Simulation summary

Within r²SCAN, a two-dimensional (2D) nanosheet of InSb is found to have an E_vac − EF of 4.6 eV.
Within GLLB-SC, Y3In5N8 (Cmm2) (+2.4% biaxial strain in the (001) plane) (remark: doubtful) is found to have a hole eff. mass (directional harmonic avg.) of 0.568 m₀.